Computed values

radium strontium sulfide (RaSr2S3) (space group P-3m1, trigonal), (10-10) surface, 11.3 Å thick film
functional: HSE
mean NN distance: 2.875 Å
distance between the top and bottom atomic planes of the slab: 9.850 Å
minimum interatomic distance: 2.733 Å